## ordered PbHf0.5Ti0.5O3 (No. 225), ε_[110] = +1.2%, uniaxial
DFT-r2SCAN results
density: 9.327 g/cm³
mean distance to the nearest neighbour: 2.140 Å
shortest distance from Pb to its first shell of neighbours: 2.787 Å
longest distance from Pb to its first shell of neighbours: 2.913 Å
mean transverse strain: -0.353 %

## LaLiH2F2 (No. 160)
PBE+D3(BJ) results
density: 4.290 g/cm³
mean distance to the nearest neighbour: 2.057 Å
lattice constant a: 3.779 Å
lattice constant c: 17.45 Å
mean distance from the La site to its 8 nearest neighbours: 2.365 Å

## NbTiSe2Te2 (No. 156)
rev-vdW-DF2 results
density: 6.206 g/cm³
mean distance to the nearest neighbour: 2.656 Å
lattice constant a: 3.577 Å
lattice constant c: 13.38 Å
mean distance from the Nb site to its 6 nearest neighbours: 2.712 Å

## ordered K0.5Li0.5TaO3 (No. 146)
DFT-PBEsol results
density: 6.795 g/cm³
mean distance to the nearest neighbour: 2.018 Å
lattice constant a: 5.542 Å
lattice constant c: 13.89 Å
mean distance from the Ta site to its first shell of neighbours: 1.967 Å

## ordered Sn0.5Ge0.5 (No. 186)
DFT-PBE results
density: 5.302 g/cm³
mean distance to the nearest neighbour: 2.686 Å
lattice constant a: 4.383 Å
lattice constant c: 7.204 Å
mean distance from the Sn site to its 4 nearest neighbours: 2.690 Å

## ordered W0.25Mo0.75N (No. 156), ordered P3m1 structure with 12% unlike-atom pairs
DFT (LDA) results
density: 11.24 g/cm³
mean distance to the nearest neighbour: 2.138 Å
lattice constant a: 2.824 Å
lattice constant c: 22.58 Å

## HfVO4 (No. 115)
DFT-PBE results
density: 7.800 g/cm³
lattice constant a: 3.476 Å
lattice constant c: 5.169 Å
mean distance from the V site to its 4 nearest neighbours: 1.952 Å

## HgTe (F-43m)
DFT-PBEsol results
density: 7.902 g/cm³
mean distance to the nearest neighbour: 2.819 Å
lattice constant a: 6.510 Å
shortest distance from Hg to another atom: 2.819 Å
measured: density 8.0855 g/cm³ (coloradoite, X-ray), a = 6.461 Å (zinc-blende)

## Sr2ZrCrO6 (No. 123)
DFT-PBEsol results
density: 5.447 g/cm³
mean distance to the nearest neighbour: 2.096 Å
lattice constant a: 4.008 Å
lattice constant c: 7.868 Å
mean distance from the Cr site to its 6 nearest neighbours: 1.950 Å

## Na6CTe (No. 187)
DFT-PBE results
density: 2.224 g/cm³
mean distance to the nearest neighbour: 2.719 Å
lattice constant a: 5.097 Å
lattice constant c: 9.210 Å
mean distance from the Na site to its first shell of neighbours: 3.107 Å

## MnNi2P (No. 225)
DFT-PBEsol results
density: 7.676 g/cm³
mean distance to the nearest neighbour: 2.426 Å
lattice constant a: 5.603 Å
mean distance from the P site to its 8 nearest neighbours: 2.426 Å

## AgNaBr2 (R-3m)
DFT-PBEsol results
density: 4.944 g/cm³
mean distance to the nearest neighbour: 2.876 Å
lattice constant a: 4.145 Å
lattice constant c: 19.68 Å
mean distance from the Br site to its 6 nearest neighbours: 2.902 Å

## WNb2ReS8 (No. 187)
PBE+D3(BJ) results
density: 6.317 g/cm³
mean distance to the nearest neighbour: 2.428 Å
lattice constant a: 3.237 Å
lattice constant c: 23.54 Å
mean distance from the Nb site to its 6 nearest neighbours: 2.450 Å

## AuAgSn2 (No. 164)
DFT (LDA) results
density: 10.29 g/cm³
mean distance to the nearest neighbour: 2.775 Å
lattice constant a: 4.292 Å
lattice constant c: 5.487 Å
mean distance from the Ag site to its 8 nearest neighbours: 2.829 Å

## Ta3W3C5 (No. 8)
DFT-r2SCAN results
density: 15.35 g/cm³
mean distance to the nearest neighbour: 2.161 Å
lattice constant a: 5.346 Å
lattice constant b: 9.239 Å
lattice constant c: 5.369 Å
β of the conventional cell: 109.7 °

## ordered Au2Ge1.5Si1.5 (No. 187)
DFT-PBE results
density: 9.222 g/cm³
mean distance to the nearest neighbour: 2.638 Å
lattice constant a: 4.256 Å
mean distance from the Au site to its 8 nearest neighbours: 2.714 Å